Computed values

formula, space group, system, method, EA [eV]
Ga4NP2As(010) slab, "Cm, monoclinic", 7.4 Å thick film, HSE12, 3.50